At the rev-vdW-DF2 level, GeSb2S2Te2 (R3m) shows a lattice parameter a of 4.090 Å, a c-axis lattice parameter of 39.05 Å, a ρ of 5.596 g/cm^3, an average nearest-neighbor distance ⟨d_NN⟩ of 2.841 Å and a mean interlayer spacing ⟨d⟩ of 13.02 Å.

According to GGA-PBEsol, a 2D sheet of Mo4Se5STe2 has a ΔE_mix vs. isostructural 2D Mo2S3Te and 2D Mo2Se3Te of 1.403 meV/atom.

At the RPBE+D3 level, GaS (P63mc) shows an electron effective mass of 0.56 m₀.

At the PBEsol+D3(BJ) level, the (110) SrCaPBr surface (P4/mmm) (6.1 Å film) shows a valence band maximum below the vacuum level of 3.6 eV.

According to GGA-PBEsol, the (110) LiPd2Cu surface (Fm-3m) (6.4 Å film) (remark: doubtful) has an electronic DOS in a window of about ±0.2 eV centered on the Fermi energy of 0.556 states/eV per atom.

At the GGA-PBE level, the Cd_Ga defect in In2GaAlN4 (I-4) (1 in 4) shows a substitution energy E_sub of 3.5 eV.

At the r²SCAN+rVV10 level, CuCdHfSnO6 (R3) shows a magnetization M of 0.1 Bohr magnetons per atom.

At the r²SCAN level, the Mn_Sb^× defect in CuMnSb (I-4m2) (24-atom cell, from the pure elements) (remark: doubtful: it includes the strain energy of another functional's geometry) shows a defect formation enthalpy ΔH_f of 1.4 eV.

In the lab, SiO2 (amorphous) shows an electron affinity of 0.9 eV (298 K). At the GGA-PBEsol level, the (110) surface plane of orthorhombic tridymite (SiO2) (C2221) (4.4 Å film) shows an EA of 2.9 eV.

At the GGA-PBE level, the Al_Ge defect in WMoGeSi3 (Amm2) (1 in 6) shows a lattice parameter a of 4.595 Å, a cell parameter along the b axis of 4.593 Å, a c-axis lattice parameter of 7.985 Å, a mean dopant–neighbour distance over the 10 closest atoms of 2.656 Å and a change in average atomic volume of -0.089 %.

According to PBE+D3(BJ), BiTeI (P3m1) has a volume of 37 Å³/atom.

According to GGA-PBEsol, Cd2TiSnO6 (R3) has a volume of 12 Å³/atom.